First-principles data

[PBEsol ΔSCF on r2SCAN geometries] A-type La2O3, Zr_La–O_i complex, charge -1, atom: Zr with 5 O at 1.94 to 2.24 Å, part of the defect (remark: such values missed their lab check, which had only other elements): Zr 3d BE shift referenced to the zirconium-on-lanthanum defect with charge +1 = -0.79 eV